Computed values

HSE06 run on N_Si–H complex near the SiO2/Si(001) interface (model 3), 7.3 Å into the Si from interface 1 (remark: one site in one model; one charge is only metastable; the passivant doesn't stay bonded at the defect; this method missed its lab check) finished: ε(+1/0) − E_VBM, Si = -0.33 eV
HSE06 run on a Si vacancy with added 2 H near the interface of HfSiO4 on Si(001), 3.1 Å into the Si from interface 1, the upper (001) face of Si against HfSiO4 (remark: one site in one model; one charge is only metastable; this method missed its lab check) finished: ε(+2/+1) − E_VBM, Si = -0.13 eV, ε(-1/-2) − E_VBM, Si = 1.48 eV
HISS run on an O vacancy with added H near the interface of Si4O5N2 on Si(001), 0.6 Å into the Si from interface 2 (remark: one site in one model; a nearby site is lower; a lower state of another sort isn't counted; the same calculation in HSE06 missed its lab check) finished: ε(+1/0) − E_VBM, Si = 0.72 eV
HSE06 run on O interstitial near the interfaces of a ZrO2/SiO2/Si(001) gate stack, 1.5 Å into the amorphous SiO2 from interface 3, the second interface of SiO2 with ZrO2, bonded to 1 O + 1 Si at charge 0, bonded to 2 Si at charge -2 (remark: one site in one model; one charge is only metastable; not converged with the cell's size; this method missed its lab check) finished: ε(0/-1) − E_VBM, Si = -0.25 eV, EC − Et (0/-1, Si) = 1.37 eV, (0/-1) charge transition level above the a-ZrO2 VBM = 3.05 eV, (0/-1) charge transition level below the CBM of amorphous ZrO2 = 2.01 eV, (0/-1) charge transition level above the a-SiO2 VBM = 3.58 eV, (0/-1) charge transition level below the CBM of amorphous SiO2 = 3.89 eV
HISS run on an N vacancy with added H and F near the interface of Si3N4 on Si(001), 0.1 Å into the Si from interface 1 (remark: one site in one model; one charge is only metastable; the same calculation in HSE06 missed its lab check) finished: ε(0/-1) − E_VBM, Si = 1.65 eV